First-principles data

When Hf₂Al₂MgY₂CaO₁₂ (I4̄2d, no. 122) is calculated with r2SCAN+U ΔSCF, scaled to measurement, the estimated energy of Ce³⁺'s lowest 4f-5d absorption is 3.17 eV. When Ce3Zr9C8N4 (Pmm2) is calculated with r2SCAN, the formation energy is -1.23 eV/atom. When Ca₂BaH₆ (P4/nmm, no. 129) is calculated with r2SCAN, the magnetic moment is 0.00 μB/atom. When Lu6Zr21C26 (Fm-3m) is calculated with r2SCAN, the volume is 13.6 Å³/atom.